Calculated properties

TiNiSi-type AlPdY, (001) slab, thickness t = 11.5 Å
functional: HSE03
remark: doubtful: it includes the strain energy of another functional's geometry
surface energy: 1.51 J/m2

Mo<sub>2</sub>HfO<sub>8</sub> in P-3m1, 2D slab, number of layers: 2
functional: r²SCAN+rVV10
hole mass (harmonic mean over directions): 4.766 m_e

In<sub>2</sub>NiY<sub>6</sub> in P-62m, Zr<sub>Y</sub> defect (14-fold site), 1/18 substitution
functional: r2SCAN meta-GGA
density of states within about 0.4 eV of the Fermi level: 1.187 states/eV per atom

AlIn<sub>2</sub>PAs<sub>2</sub> in P-3m1, (10-10) slab, thickness t = 13.4 Å
functional: HSE06 hybrid DFT
work function: 4.58 eV

Sb6S4Se2Te3, neutral S-on-Se antisite (3-fold site) in a sheet, 30-atom cell
functional: DFT-LDA
remark: doubtful
ionization energy: 5.21 eV

ordered Cd<sub>0.25</sub>Hg<sub>0.75</sub>Te in R3m, (11-20) slab, thickness t = 4.6 Å
functional: DFT (PBEsol)
surface energy: 0.16 J/m2

InY<sub>3</sub>Mg<sub>2</sub> in P-3m1, (10-10) slab, thickness t = 9.1 Å
functional: SOGGA
work function: 3.31 eV

ScLiSi<sub>2</sub>O<sub>6</sub> pyroxene in C2/c, P<sub>O</sub> defect (4-fold site), 1/24 substitution
functional: r²SCAN0
calculated gap between filled and empty levels: 3.173 eV
net spin moment of the cell: 1 μB
largest spin moment on one atom: 0.393 μB